Ti2Ba25Cs2O28 (P4mm); r²SCAN+rVV10; E_form (5 nm NP) -2.710 eV atom⁻¹